Calculated properties

monoclinic BiSrKTeO6 (P21, no. 4), temperature: 300, bands: hse06, carriers: holes, doping: 19 by r2SCAN's bands fitted to HSE06's (with spin-orbit coupling) -> band gap of the bands used, in HSE06 with spin-orbit coupling 2.59 eV
monoclinic Ag2CdP8 (silver cadmium phosphide) (P21/c, no. 14), temperature: 300, bands: hse06, carriers: holes, doping: 19 by r2SCAN's bands fitted to HSE06's (with spin-orbit coupling) -> band gap of the bands used, in HSE06 with spin-orbit coupling 1.16 eV
trigonal RaCu2SnTe4 (radium copper tin telluride) (P3121, no. 152), temperature: 600, bands: hse06, carriers: electrons, doping: 19 by r2SCAN's bands fitted to HSE06's (with spin-orbit coupling) -> band gap of the bands used, in HSE06 with spin-orbit coupling 0.76 eV
LiZr2Rh2CuSn2 (R3m), temperature: 600, bands: hse06, carriers: holes, doping: 19 by r2SCAN's bands fitted to HSE06's (with spin-orbit coupling) -> band gap of the bands used, in HSE06 with spin-orbit coupling 0.69 eV
rhombohedral ordered Sn0.5Ge0.5Te (R3m, no. 160), temperature: 600, bands: hse06, carriers: electrons, doping: 19 by r2SCAN's bands fitted to HSE06's (with spin-orbit coupling) -> band gap of the bands used, in HSE06 with spin-orbit coupling 0.39 eV
orthorhombic ordered SnTe0.5S0.5 (Pmn21, no. 31), temperature: 900, bands: hse06, carriers: holes, doping: 19 by r2SCAN's bands fitted to HSE06's (with spin-orbit coupling) -> band gap of the bands used, in HSE06 with spin-orbit coupling 0.81 eV
PbPtS3 (Pnma), temperature: 600, bands: hse06, carriers: electrons, doping: 19 by r2SCAN's bands fitted to HSE06's (with spin-orbit coupling) -> band gap of the bands used, in HSE06 with spin-orbit coupling 0.83 eV
Ba2AgP (Fm-3m), temperature: 600, bands: hse06, carriers: holes, doping: 19 by r2SCAN's bands fitted to HSE06's (with spin-orbit coupling) -> band gap of the bands used, in HSE06 with spin-orbit coupling 0.60 eV
K2Na2InAl3Bi4Sb12 (Pm), temperature: 600, bands: hse06, carriers: electrons, doping: 19 by r2SCAN's bands fitted to HSE06's (with spin-orbit coupling) -> band gap of the bands used, in HSE06 with spin-orbit coupling 0.47 eV
Cd2Ge2As3P (C2) by r2SCAN's bands fitted to HSE06's (with spin-orbit coupling) -> band gap of the bands used, in HSE06 with spin-orbit coupling 0.83 eV
rhombohedral Ir2TiHfLi2GeSi (R3m, no. 160), temperature: 900, bands: hse06, carriers: holes, doping: 19 by r2SCAN's bands fitted to HSE06's (with spin-orbit coupling) -> band gap of the bands used, in HSE06 with spin-orbit coupling 1.81 eV
tetragonal AuAg2Ge5P6 (I-42m, no. 121), temperature: 900, bands: hse06, carriers: electrons, doping: 19 by r2SCAN's bands fitted to HSE06's (with spin-orbit coupling) -> band gap of the bands used, in HSE06 with spin-orbit coupling 0.83 eV